Simulation summary

crystal	symmetry	case	functional	remark	isotropic ¹¹⁵In hyperfine coupling a [MHz]	axial ¹¹⁵In hyperfine coupling b (A∥ = a + 2b) [MHz]
bixbyite In2O3	No. 206	nearest-neighbor O_i–Si_In pair, charge +2, spin 1/2, on the In site with 6 O at a mean 2.19 Å, about C1 symmetry, nucleus: In with 6 O at 2.11 to 2.21 Å, 2.6 Å from the atom with the most spin	r²SCAN on HSE06 geometries	the isotropic part lacks core polarization	-22.1	-0.71
InGaZnO4	P2/m	Li on Zn's site next to N on O's site, Ga and Zn ordered in rows, charge +1, spin 1/2, on the O site with 2 Ga and 2 Zn at a mean 2.03 Å, about C1 symmetry, nucleus: In with 6 O at 2.09 to 2.28 Å, 3.02 Å from the atom with the most spin	HSE	this charge is never the stable one; the isotropic part lacks core polarization	-32.8	0.83